monoclinic Nb4W3 (No. 8) by r²SCAN -> volume-normalised absorption cross-section of a small spherical particle in water over 400–700 nm 12 μm²/μm³, volume-normalised absorption cross-section of a small spherical particle in water over 700–1350 nm 4.3 μm²/μm³
SmCo9Si4 (I4/mcm) by r²SCAN -> volume-normalised absorption cross-section of a small spherical particle in water over 400–700 nm 17 μm²/μm³, volume-normalised absorption cross-section of a small spherical particle in water over 700–1350 nm 5.0 μm²/μm³
tetragonal Sc2IO6 (No. 136) by r²SCAN -> volume-normalised absorption cross-section of a small spherical particle in water over 400–700 nm 3.0 μm²/μm³, volume-normalised absorption cross-section of a small spherical particle in water over 700–1350 nm 0.86 μm²/μm³
orthorhombic MgNiSn3 (No. 65) by r²SCAN -> volume-normalised absorption cross-section of a small spherical particle in water over 400–700 nm 13 μm²/μm³, volume-normalised absorption cross-section of a small spherical particle in water over 700–1350 nm 4.8 μm²/μm³